With r2SCAN + T-matrix, we obtain for Sc_C in 3C-carborundum (F-43m, #216) (charge +3, Sc relaxed off the site, like an interstitial beside a vacancy) (remark: not checked against measurements; the defect's scattering is probably a little low; a charged defect's resonance can depend on the cell's size; rough, as an atom is too loosely held to be harmonic) a lowest resonant phonon-scattering frequency (sharp or broad, from the scattering phase shifts) of 1.6 THz. Calculations on Sr on Ga's site in ZnInGaO4 (R3m) (ordered model, charge -1) with r2SCAN + T-matrix (remark: not checked against measurements; the defect's scattering is probably a little low; a charged defect's resonance can depend on the cell's size; the real, disordered material conducts heat much less well) yield a lowest resonant phonon-scattering frequency (sharp or broad, from the scattering phase shifts) of 2.0 THz. Calculations on Ag on Al's site in alpha-Al2O3 (R-3c) (charge -2, Ag relaxed off the site) with PBEsol (partly with r2SCAN force constants) + T-matrix (remark: not checked against measurements; the defect's scattering is probably a little low; a charged defect's resonance can depend on the cell's size) yield a lowest resonant phonon-scattering frequency (sharp or broad, from the scattering phase shifts) of 2.5 THz. With PBEsol (partly with r2SCAN force constants) + T-matrix, we obtain for Sb on Si's site in β-Si3N4 (P63/m) (charge +1) (remark: not checked against measurements; the defect's scattering is probably a little low; a charged defect's resonance can depend on the cell's size; this method makes the pure crystal's conductivity far too high) a lowest resonant phonon-scattering frequency (sharp or broad, from the scattering phase shifts) of 4.0 THz.